{"compound": "Am2Be2GeO7", "space_group": "P-42_1m", "method": "r2SCAN", "remark": "One compound that might be among its lowest competing phases, Am2Ge2O7 (structure by analogy, space group P-1, with 132 atoms in its primitive cell), went uncalculated, so the energy above the hull may be too low", "energy above hull (E_hull) [meV atom⁻¹]": 0.0}
{"compound": "Ga4IrCa", "space_group": "Pmma", "method": "r2SCAN", "optical dielectric constant (real part, 633 nm)": 15, "Im(ε) at 633 nm": 30}
{"compound": "RuFe8Mo3", "space_group": "P3m1", "method": "r2SCAN", "magnetization [T]": 1.63, "degree of spin polarisation at the Fermi energy [%]": -40}
{"compound": "SnCaS3", "space_group": "Pnma", "method": "r2SCAN", "shear modulus [GPa]": 27.5, "Young's modulus [GPa]": 70.6, "Poisson's ratio": 0.29, "calculated density [g/cm^3]": 3.90, "K [GPa]": 52.6, "A^U": 1.2}
{"compound": "IrCaSi2", "space_group": "Cmcm", "method": "r2SCAN", "L* value": 73, "CIELAB a*": -1, "b*": 4, "C* (CIELAB color)": 5}
{"compound": "La2NiGe3", "space_group": "P6/mmm", "method": "r2SCAN", "zz component of the Ni electric-field-gradient tensor in its principal axis system [×10²¹ V/m²]": 2.29, "Ni quadrupolar asymmetry parameter ηQ": 0.00, "magnitude of the Ni quadrupole coupling constant [MHz]": 8.96, "highest-frequency Ni NQR line [MHz]": 4.48, "zz component of the Ge electric-field-gradient tensor in its principal axis system [×10²¹ V/m²]": 8.86, "Ge quadrupolar asymmetry parameter ηQ": 0.47}
{"compound": "Ti2ZrSe4", "space_group": "C2/m", "method": "HSE06", "max. abs. magnetic moment per Ti atom (within atomic spheres) [μ_B]": 0.97, "max. abs. magnetic moment per Zr atom (within atomic spheres) [μ_B]": 0.18}
{"compound": "Na2LiIrO4", "space_group": "P2/m", "method": "r2SCAN", "hole effective mass along [10−1] [mₑ]": 2.1, "mh* (∥ b) [mₑ]": 2.9, "hole effective mass at 2° from [101] [mₑ]": 3.4}
{"compound": "InScY2S6", "space_group": "R3", "method": "r2SCAN", "magnitude of the In quadrupole coupling constant [MHz]": 34.7, "highest-frequency In NQR line [MHz]": 5.78}
{"compound": "SrPtGeSi2", "space_group": "I4mm", "method": "r2SCAN", "bulk modulus K [GPa]": 98}
{"compound": "PrPdPb", "space_group": "P-62m", "method": "r2SCAN", "elastic tensor component C11 [GPa]": 132, "elastic tensor component C12 [GPa]": 53.2, "elastic tensor component C13 [GPa]": 68.7, "elastic tensor component C33 [GPa]": 114, "elastic tensor component C44 [GPa]": 42.2}
{"compound": "Y2Bi2O", "space_group": "C2/m", "method": "r2SCAN+rVV10", "ε2 at 3 eV excluding the intraband (Drude) term": 13, "ε2 at 5 eV excluding the intraband (Drude) term": 8.2}
{"compound": "C4H22Cl3O10Pr", "space_group": "P-1", "method": "r2SCAN+rVV10", "distance between the nearest hydrogen and oxygen atoms [angstrom]": 0.97, "distance between the nearest hydrogen and carbon atoms [angstrom]": 1.09, "distance between the nearest hydrogen and chlorine atoms [angstrom]": 2.02, "distance between the nearest praseodymium and oxygen atoms [angstrom]": 2.46}
{"compound": "In2ZnSe2S2", "space_group": "P1", "method": "r2SCAN+rVV10", "mh at 19° to [001] [mₑ]": 0.29, "effective mass of holes at 14° to the bc-plane normal [mₑ]": 1.2, "hole mass 19° off the (010) normal [mₑ]": 3.1}
{"compound": "Ba4AsP2", "space_group": "I-42d", "method": "r2SCAN+rVV10", "magnitude of the As quadrupole coupling constant [MHz]": 6.67, "highest-frequency As NQR line [MHz]": 3.34, "zz component of the P electric-field-gradient tensor in its principal axis system [×10²¹ V/m²]": -0.83, "P quadrupolar asymmetry parameter ηQ": 0.52}
{"compound": "PtYBa2O6", "space_group": "Fm-3m", "method": "r2SCAN", "distance between the nearest platinum and oxygen atoms [angstrom]": 1.98, "distance between the nearest yttrium and oxygen atoms [angstrom]": 2.20, "distance between the nearest barium and oxygen atoms [angstrom]": 2.96}